{"formula": "rhombohedral Sn2Cd3SSe4", "sg": "R3m", "case": "with the lattice vectors of Sn2Ge3SSe4", "xc": "PBEsol", "density of states within about 0.2 eV of the Fermi energy [states/eV per atom]": 0.092}
{"formula": "CoInSn4", "sg": "P4/mmm", "xc": "LDA", "density of states within about 0.2 eV of the Fermi energy [states/eV per atom]": 0.608}
{"formula": "orthorhombic Cd5Cu", "sg": "Pmmm", "case": "with the lattice vectors of Ag5Cu", "xc": "PBEsol", "density of states within about 0.2 eV of the Fermi energy [states/eV per atom]": 0.287, "direction-averaged Drude plasma frequency [eV]": 8.913, "⟨ρλ⟩ (orientational average) [10⁻¹⁶ Ω m²]": 8.455}
{"formula": "tetragonal CuPt4Al5", "sg": "P4/m", "xc": "PBEsol", "density of states within about 0.2 eV of the Fermi energy [states/eV per atom]": 0.318}
{"formula": "orthorhombic Sn2Pb3Si3", "sg": "Cmm2", "xc": "r2SCAN+rVV10", "density of states within about 0.2 eV of the Fermi energy [states/eV per atom]": 0.124}
{"formula": "hexagonal Mn2N", "sg": "P63/mmc", "case": "(0001)-plane biaxial strain: +3.6%", "xc": "OFR2", "density of states within about 0.2 eV of the Fermi energy [states/eV per atom]": 0.792, "energy difference ΔE with respect to the unstrained lattice [meV/atom]": 39.04, "average in-plane stress (σxx + σyy)/2 (tensile > 0) [GPa]": 20.30}
{"formula": "hexagonal Mo2P3", "sg": "P-6m2", "case": "(0001)-plane biaxial strain: +2.25%", "xc": "PBEsol", "density of states within about 0.2 eV of the Fermi energy [states/eV per atom]": 0.211, "energy difference ΔE with respect to the unstrained lattice [meV/atom]": 12.43, "average in-plane stress (σxx + σyy)/2 (tensile > 0) [GPa]": 5.597}
{"formula": "Ru", "sg": "Fmm2", "xc": "r2SCAN-L", "density of states within about 0.2 eV of the Fermi energy [states/eV per atom]": 0.844, "mean carrier speed at the Fermi energy [10⁵ m/s]": 5.548, "structural energy difference ΔE relative to the hcp phase [meV/atom]": 109.0}
{"formula": "A15 V3Au", "case": "(110)-plane biaxial strain: -1.6%", "xc": "r2SCAN+SOC", "density of states within about 0.2 eV of the Fermi energy [states/eV per atom]": 1.592, "energy difference ΔE with respect to the unstrained lattice [meV/atom]": 7.041, "average in-plane stress (σxx + σyy)/2 (tensile > 0) [GPa]": -5.142}
{"formula": "trigonal GaZn5", "sg": "P-3m1", "xc": "vdW-DF3-opt2", "density of states within about 0.2 eV of the Fermi energy [states/eV per atom]": 0.273}
{"formula": "trigonal GeSn6C", "sg": "P3m1", "case": "(0001)-plane biaxial strain: -1.2%", "xc": "HSE03", "density of states within about 0.2 eV of the Fermi energy [states/eV per atom]": 0.238, "energy difference ΔE with respect to the unstrained lattice [meV/atom]": 2.800, "average in-plane stress (σxx + σyy)/2 (tensile > 0) [GPa]": -1.286}
{"formula": "Ca2PtAuP2", "sg": "P-6m2", "case": "+4.5% biaxial strain in the (001) plane", "xc": "optPBE-vdW", "density of states within about 0.2 eV of the Fermi energy [states/eV per atom]": 0.289, "energy difference ΔE with respect to the unstrained lattice [meV/atom]": 26.76, "average in-plane stress (σxx + σyy)/2 (tensile > 0) [GPa]": 4.604}
{"formula": "tetragonal TaZnAg", "sg": "P4/nmm", "xc": "LDA", "density of states within about 0.2 eV of the Fermi energy [states/eV per atom]": 0.584}
{"formula": "orthorhombic KAg2", "sg": "Imma", "case": "with the lattice vectors of KIn2", "xc": "HSE06", "density of states within about 0.2 eV of the Fermi energy [states/eV per atom]": 0.331}
{"formula": "inverse Heusler Mn2FeAl", "sg": "F-43m", "case": "with the lattice vectors of Mn2FeGa", "xc": "HSE12", "density of states within about 0.2 eV of the Fermi energy [states/eV per atom]": 0.303, "degree of spin polarisation around EF [%]": -35.25, "largest atomic spin magnetic moment [Bohr magnetons]": 4.398}
{"formula": "monoclinic Ta4CN3", "sg": "P2/m", "xc": "LDA", "density of states within about 0.2 eV of the Fermi energy [states/eV per atom]": 0.301}
{"formula": "RuMn", "sg": "R-3m", "xc": "PBEsol", "remark": "not the ground state; doubtful", "density of states within about 0.2 eV of the Fermi energy [states/eV per atom]": 1.496, "mean carrier speed at the Fermi energy [10⁵ m/s]": 3.385}
{"formula": "cubic ScIr2Ga", "sg": "Fm-3m", "case": "(110)-plane biaxial strain: -1%", "xc": "WC", "density of states within about 0.2 eV of the Fermi energy [states/eV per atom]": 0.108}
{"formula": "BaCrF6", "sg": "R-3m", "case": "+0.5% biaxial strain in the (0001) plane", "xc": "LDA", "density of states within about 0.2 eV of the Fermi energy [states/eV per atom]": 0.925, "degree of spin polarisation around EF [%]": 100, "largest atomic spin magnetic moment [Bohr magnetons]": 1.857}
{"formula": "trigonal ZrCo2P2", "sg": "P-3m1", "case": "uniaxial strain ∥ [11-20]: +2%", "xc": "HSE06", "density of states within about 0.2 eV of the Fermi energy [states/eV per atom]": 0.434, "energy difference ΔE with respect to the unstrained lattice [meV/atom]": 3.677, "tension-positive uniaxial stress [GPa]": 4.500}
{"formula": "rhombohedral PtAl4Si", "sg": "R-3m", "xc": "HSE06", "density of states within about 0.2 eV of the Fermi energy [states/eV per atom]": 0.212}
{"formula": "rhombohedral TiS2", "sg": "R-3m", "xc": "LDA", "density of states within about 0.2 eV of the Fermi energy [states/eV per atom]": 0.172, "mean carrier speed at the Fermi energy [10⁵ m/s]": 3.080}
{"formula": "ZrV4W", "sg": "F-43m", "xc": "PBEsol", "density of states within about 0.2 eV of the Fermi energy [states/eV per atom]": 1.458, "G_VRH [GPa]": 29.46, "Hill-averaged Young's modulus [GPa]": 84.22, "c11 [GPa]": 230.9, "c12 [GPa]": 182.0, "c44 [GPa]": 33.39}
{"formula": "rhombohedral SnGe2C", "sg": "R3m", "case": "(0001)-plane biaxial strain: +2%", "xc": "v2-sregTM", "density of states within about 0.2 eV of the Fermi energy [states/eV per atom]": 0.057}